First-principles data

| Crystal | Symmetry | Case | Method | Remark | Result |
|---|---|---|---|---|---|
| Mg6SSe5 | C2/m, no. 12 | - | N12 | - | volume 19.4 Å³ per atom |
| Ag2Cr2SnS6 | C2/m, no. 12 | - | MACE-MPA-0 (machine-learned potential) | - | bulk modulus 55 GPa |
| Co4Pt4Ni5Rh | Pm, no. 6 | - | BEEF-vdW | - | density of states within about 0.4 eV of the Fermi level 1.262 states/eV per atom; spin polarisation near the Fermi level -55.12 %; largest spin moment on one atom 1.816 μB |
| Ba2ZnO2Cl2 | C2/m | - | HSE06 hybrid DFT | - | calculated widest gap near the Fermi level 5.457 eV; calculated gap between filled and empty levels 5.457 eV |
| Cu2Cr3SbS8 | R-3m | neutral Cu vacancy, 28-atom cell | r2SCAN meta-GGA | - | mean outward shift of the defect site's first shell of neighbours 0.003 Å; largest shift of a host atom 0.102 Å |
| Ir3Pt | I4/mmm, no. 139 | (100) surface plane, 3.8 Å thick film | HSE06 hybrid DFT | doubtful: it includes the strain energy of another functional's geometry | surface energy 2.87 J/m² |
| Rh4CoNi4 | I4/mmm, no. 139 | - | PBEsol+DMFT | - | largest lasting moment of a d shell in the paramagnet 1.130 μB; largest instantaneous moment of a d shell 1.744 μB; mass enhancement of the quasiparticles 1.836 |
| ordered Mg0.5Hg0.5O | C2/c, no. 15 | (001) surface plane, 10.7 Å thick film | r2SCAN meta-GGA | - | ionization energy 6.02 eV |
| Ta12MoW5 | P-1 | close pair | OFR2 | - | density of states within about 0.4 eV of the Fermi level 0.956 states/eV per atom |
| Cr12PdRh3 | Fm-3, no. 202 | - | revTPSS | - | density of states within about 0.4 eV of the Fermi level 1.375 states/eV per atom |
| ordered TaSe1.5Te0.5 | P-6m2, no. 187 | arsenic incorporated on the selenium sublattice (As_{Se}) (site 3 of 3), substituted fraction x = 1/18 | SOGGA | - | density of states within about 0.4 eV of the Fermi level 0.750 states/eV per atom |
| AgTlSn2Cl6 | P1, no. 1 | lead incorporated on the tin sublattice (Pb_{Sn}) (3-fold site), substituted fraction x = 1/6 | DD-r2SCANH | - | calculated widest gap near the Fermi level 4.236 eV; calculated gap between filled and empty levels 4.236 eV |